Simulation summary

compound, space group, case, theory, result, experiment
HfSnS4, -, "two-dimensional structure, uniaxial ε = +1.5% along the shortest lattice translation", DFT (PBEsol), unit-cell parameter a 3.666 Å; b-axis length 6.318 Å; avg. NN distance rNN 2.551 Å; vertical height h between the lowest and highest atoms 2.909 Å; shortest S nearest-neighbour distance 2.543 Å; maximum first-shell S–neighbour separation r_max 2.604 Å, -
ZrVN2, P-3m1, -4.5% biaxial strain in the (0001) plane, DFT (PBEsol), unit-cell parameter a 2.804 Å; c-axis lattice parameter 5.671 Å; theoretical density 7.316 g/cm³; avg. NN distance rNN 2.094 Å; shortest V nearest-neighbour distance 2.031 Å; maximum first-shell V–neighbour separation r_max 2.031 Å, -
TlFeVF6, Imma, -, PBE+U, unit-cell parameter a 7.308 Å; b-axis length 7.663 Å; c-axis lattice parameter 10.70 Å, -
Rh2NiCu2Al5, C2/m, under uniaxial strain of -1.6% in the [010] direction, DFT (PBEsol), unit-cell parameter a 11.59 Å; b-axis length 3.943 Å; c-axis lattice parameter 7.013 Å; theoretical density 6.421 g/cm³; avg. NN distance rNN 2.447 Å; shortest Rh nearest-neighbour distance 2.495 Å, -
MoVS4, P-6m2, +1% biaxial strain in the (0001) plane, PBE+D3(BJ), unit-cell parameter a 3.176 Å; c-axis lattice parameter 11.78 Å; theoretical density 4.440 g/cm³; avg. NN distance rNN 2.379 Å; shortest Mo nearest-neighbour distance 2.404 Å; maximum first-shell Mo–neighbour separation r_max 2.404 Å, -
hexagonal Ni2Si, -, external pressure of 15 GPa, DFT (PBEsol), unit-cell parameter a 3.804 Å; c-axis lattice parameter 4.801 Å; theoretical density 8.031 g/cm³; avg. NN distance rNN 2.264 Å; shortest Si nearest-neighbour distance 2.196 Å; maximum first-shell Si–neighbour separation r_max 2.503 Å, "Ni2Si (Ni2In type, P63/mmc) at ambient pressure: a = 3.805, c = 4.89 Å (high-temperature θ form); Ni2Si (θ, hexagonal, P63/mmc) at ambient pressure: density = 7.88 g/cm³ (X-ray)"
ordered Ga0.75Al0.25N, P3m1, external pressure of 20 GPa, DFT (PBEsol), unit-cell parameter a 3.074 Å; c-axis lattice parameter 9.985 Å; theoretical density 5.937 g/cm³; avg. NN distance rNN 1.870 Å; shortest Al nearest-neighbour distance 1.843 Å; maximum first-shell Al–neighbour separation r_max 1.859 Å, -
Ta3Nb4N7, C2/m, external pressure of 1.5 GPa, DFT (PBEsol), unit-cell parameter a 13.37 Å; b-axis length 3.087 Å; c-axis lattice parameter 7.663 Å; theoretical density 11.47 g/cm³; avg. NN distance rNN 2.161 Å; shortest Ta nearest-neighbour distance 2.146 Å, -
LiNiP2O7, C2, "biaxial ε∥ = +1.6%, (100) plane", DFT (r2SCAN), unit-cell parameter a 6.521 Å; b-axis length 8.023 Å; c-axis lattice parameter 4.509 Å; theoretical density 3.529 g/cm³; avg. NN distance rNN 1.605 Å; shortest Ni nearest-neighbour distance 1.902 Å, -
Nb3MoSe8, Pmm2, +1.5% biaxial strain in the (010) plane, rev-vdW-DF2, unit-cell parameter a 3.468 Å; b-axis length 12.68 Å; c-axis lattice parameter 6.011 Å; theoretical density 6.322 g/cm³; avg. NN distance rNN 2.591 Å; shortest Mo nearest-neighbour distance 2.566 Å, -
Lu2RhCoC2, Pmmm, +1.5% biaxial strain in the (100) plane, DFT (PBEsol), unit-cell parameter a 3.536 Å; b-axis length 3.828 Å; c-axis lattice parameter 6.532 Å; theoretical density 10.06 g/cm³; avg. NN distance rNN 2.038 Å; shortest Lu nearest-neighbour distance 2.431 Å, -
CoNi3Si2, P21/m, +3.6% biaxial strain in the (001) plane, DFT (PBEsol), unit-cell parameter a 5.126 Å; b-axis length 3.783 Å; c-axis lattice parameter 6.793 Å; theoretical density 7.342 g/cm³; avg. NN distance rNN 2.269 Å; shortest Si nearest-neighbour distance 2.236 Å, -